KLi$_2$LaI$_6$ (R3) by HSE06 -> formation energy -1.60 eV/atom
ordered GaTe$_{0.25}$Se$_{0.75}$ (R3m) by SevenNet-0+D3(BJ) (machine-learned potential) -> formation energy -0.52 eV/atom
Ge$_3$H$_{10}$Cl$_2$N$_2$O$_4$ (P$\bar{1}$) by MACE-MPA-0+D3(BJ) (machine-learned potential) -> formation energy -0.21 eV/atom
Ca$_2$AgSbS$_4$ (Imma), Imma atomic arrangement with 62% mixed pairs by revTPSS (remark: doubtful: it includes the strain energy of another functional's geometry) -> formation energy -1.14 eV/atom